Calculated properties

According to DFT-PBEsol, orthorhombic Pb6SeSTe4 [Cmmm] has an average distance between S and its 6 nearest neighbours of 3.080 angstrom.
According to DFT-PBEsol, orthorhombic ordered Na2MgSe1.5S0.5 [Fmm2] has an average distance between S and its 6 nearest neighbours of 2.687 angstrom.
At the DFT-PBEsol level, monoclinic lithium gallium aluminum sulfide Li3Ga2AlS6 [C2/m] shows an average distance between S and its 6 nearest neighbours of 2.522 angstrom.